Computed values

SrAl2As2 in P6_3/mmc, no. 194 by hybrid DFT (HSE06) -> calculated least direct gap 1.42 eV